First-principles data

Q: What does r²SCAN give for CuSi2P3 [Imm2] (at T = 300 K)?
A: The frequency at 50% cumulative lattice thermal conductivity is 56 cm⁻¹ and the frequency at 90% cumulative lattice thermal conductivity is 165 cm⁻¹.

Q: What does r²SCAN give for SrZr(PO4)2 [P-1] (at T = 600 K)?
A: The frequency at 50% cumulative lattice thermal conductivity is 57 cm⁻¹ and the frequency at 90% cumulative lattice thermal conductivity is 489 cm⁻¹.

Task: estimate the r²SCAN result for Mn3TiS6 [R3] (at T = 600 K).
Answer: frequency at 50% cumulative lattice thermal conductivity 58 cm⁻¹ and frequency at 90% cumulative lattice thermal conductivity 142 cm⁻¹

Q: What does r²SCAN give for Co2MnSe4 [C2/m] (at 300 K)?
A: The frequency at 50% cumulative lattice thermal conductivity is 67 cm⁻¹ and the frequency at 90% cumulative lattice thermal conductivity is 141 cm⁻¹.

Task: estimate the r2SCAN+rVV10 result for CdSc2Se4 [Fd-3m] (at T = 300 K).
Answer: frequency at 50% cumulative lattice thermal conductivity 31 cm⁻¹ and frequency at 90% cumulative lattice thermal conductivity 103 cm⁻¹

Task: estimate the r2SCAN+rVV10 result for ordered Ba0.2Ca0.8Se [C2/m] (at T = 300 K).
Answer: frequency at 50% cumulative lattice thermal conductivity 52 cm⁻¹ and frequency at 90% cumulative lattice thermal conductivity 120 cm⁻¹

Q: What does r²SCAN give for beta-Mn3Al9Si (at T = 300 K)?
A: The frequency at 50% cumulative lattice thermal conductivity is 96 cm⁻¹ and the frequency at 90% cumulative lattice thermal conductivity is 227 cm⁻¹.

Task: estimate the r²SCAN result for ZnGaON [Pca2_1] (at T = 600 K).
Answer: frequency at 50% cumulative lattice thermal conductivity 70 cm⁻¹ and frequency at 90% cumulative lattice thermal conductivity 181 cm⁻¹

Q: What does r²SCAN give for PbPdF4 [I4/mcm] (at T = 300 K)?
A: The frequency at 50% cumulative lattice thermal conductivity is 40 cm⁻¹ and the frequency at 90% cumulative lattice thermal conductivity is 204 cm⁻¹.

Task: estimate the r2SCAN+U+rVV10 result for vanadyl molybdate (VMoO5) [P4/n] (at T = 600 K).
Answer: frequency at 50% cumulative lattice thermal conductivity 62 cm⁻¹ and frequency at 90% cumulative lattice thermal conductivity 303 cm⁻¹

Q: What does r²SCAN give for SrCu(TeO3)2 [C2/c] (at T = 300 K)?
A: The frequency at 50% cumulative lattice thermal conductivity is 46 cm⁻¹ and the frequency at 90% cumulative lattice thermal conductivity is 190 cm⁻¹.

Q: What does r²SCAN give for Ag2MnCr2S6 [C2/m] (at 300 K)?
A: The frequency at 50% cumulative lattice thermal conductivity is 103 cm⁻¹ and the frequency at 90% cumulative lattice thermal conductivity is 191 cm⁻¹.

Task: estimate the r²SCAN result for Na2TiO3 [C2/c] (at T = 600 K).
Answer: frequency at 50% cumulative lattice thermal conductivity 79 cm⁻¹ and frequency at 90% cumulative lattice thermal conductivity 357 cm⁻¹

Task: estimate the r²SCAN result for IrAsTe [P213] (at 600 K).
Answer: frequency at 50% cumulative lattice thermal conductivity 67 cm⁻¹ and frequency at 90% cumulative lattice thermal conductivity 122 cm⁻¹

Task: estimate the r2SCAN+U result for MgMnAsO6 [P-31c] (at T = 300 K).
Answer: frequency at 50% cumulative lattice thermal conductivity 100 cm⁻¹ and frequency at 90% cumulative lattice thermal conductivity 197 cm⁻¹

Task: estimate the r²SCAN result for Ca2HfSnN4 [P2/m] (at 600 K).
Answer: frequency at 50% cumulative lattice thermal conductivity 89 cm⁻¹ and frequency at 90% cumulative lattice thermal conductivity 291 cm⁻¹

Task: estimate the r2SCAN+rVV10 result for Ca3Mg2Cu2Sb4 [P-3m1] (at T = 300 K).
Answer: frequency at 50% cumulative lattice thermal conductivity 53 cm⁻¹ and frequency at 90% cumulative lattice thermal conductivity 105 cm⁻¹

Q: What does r2SCAN+rVV10 give for BaAu2GeSe3S [P1] (at T = 300 K)?
A: The frequency at 50% cumulative lattice thermal conductivity is 23 cm⁻¹ and the frequency at 90% cumulative lattice thermal conductivity is 63 cm⁻¹.

Task: estimate the r²SCAN result for trigonal lithium hexafluorozirconate (at T = 300 K).
Answer: frequency at 50% cumulative lattice thermal conductivity 88 cm⁻¹ and frequency at 90% cumulative lattice thermal conductivity 230 cm⁻¹

Q: What does r²SCAN give for NdCrS3 [Pnma] (at T = 300 K)?
A: The frequency at 50% cumulative lattice thermal conductivity is 61 cm⁻¹ and the frequency at 90% cumulative lattice thermal conductivity is 180 cm⁻¹.

Q: What does r2SCAN+rVV10 give for Ba2SiS4 [P21/m] (at 600 K)?
A: The frequency at 50% cumulative lattice thermal conductivity is 33 cm⁻¹ and the frequency at 90% cumulative lattice thermal conductivity is 140 cm⁻¹.

Task: estimate the r2SCAN+rVV10 result for ZnIn2SnAs4 [I-42m] (at T = 300 K).
Answer: frequency at 50% cumulative lattice thermal conductivity 36 cm⁻¹ and frequency at 90% cumulative lattice thermal conductivity 83 cm⁻¹

Q: What does r2SCAN+rVV10 give for CsTlY2S4 [P-6m2] (at T = 300 K)?
A: The frequency at 50% cumulative lattice thermal conductivity is 77 cm⁻¹ and the frequency at 90% cumulative lattice thermal conductivity is 152 cm⁻¹.

Q: What does r2SCAN+rVV10 give for chromium antimony trisulfide (CrSbS3) [Pnma] (at T = 600 K)?
A: The frequency at 50% cumulative lattice thermal conductivity is 75 cm⁻¹ and the frequency at 90% cumulative lattice thermal conductivity is 177 cm⁻¹.

Q: What does r²SCAN give for Ca2HfTiO6 [P2_1/c] (at T = 600 K)?
A: The frequency at 50% cumulative lattice thermal conductivity is 75 cm⁻¹ and the frequency at 90% cumulative lattice thermal conductivity is 284 cm⁻¹.

Task: estimate the r²SCAN result for orthorhombic cesium dihydrogen arsenate (at T = 300 K).
Answer: frequency at 50% cumulative lattice thermal conductivity 32 cm⁻¹ and frequency at 90% cumulative lattice thermal conductivity 308 cm⁻¹

Task: estimate the r2SCAN+rVV10 result for Bi3InSe6 [R3m] (at T = 300 K).
Answer: frequency at 50% cumulative lattice thermal conductivity 28 cm⁻¹ and frequency at 90% cumulative lattice thermal conductivity 94 cm⁻¹

Task: estimate the r²SCAN result for Zn2GeSe4 [I-42m] (at 600 K).
Answer: frequency at 50% cumulative lattice thermal conductivity 38 cm⁻¹ and frequency at 90% cumulative lattice thermal conductivity 70 cm⁻¹

Task: estimate the r²SCAN result for monoclinic barium magnesium disilicate (at T = 600 K).
Answer: frequency at 50% cumulative lattice thermal conductivity 54 cm⁻¹ and frequency at 90% cumulative lattice thermal conductivity 462 cm⁻¹

Q: What does r²SCAN give for Sr7Hf(BO3)6 [R-3] (at T = 300 K)?
A: The frequency at 50% cumulative lattice thermal conductivity is 37 cm⁻¹ and the frequency at 90% cumulative lattice thermal conductivity is 160 cm⁻¹.

Q: What does r2SCAN+rVV10 give for LaMg3Sb3 [R-3] (at T = 300 K)?
A: The frequency at 50% cumulative lattice thermal conductivity is 34 cm⁻¹ and the frequency at 90% cumulative lattice thermal conductivity is 82 cm⁻¹.

Q: What does r²SCAN give for Li3Gd(BO3)2 [P2_1/c] (at T = 600 K)?
A: The frequency at 50% cumulative lattice thermal conductivity is 50 cm⁻¹ and the frequency at 90% cumulative lattice thermal conductivity is 139 cm⁻¹.